DFT results

Calculations on Ni2ZrGe (Pnma) with r²SCAN yield a magnetic moment per atom of 0.00 Bohr magnetons per atom. Calculations on Ba2S3 (I41md, No. 109) with HSEsol yield a magnetic moment per atom of 0.00 Bohr magnetons per atom.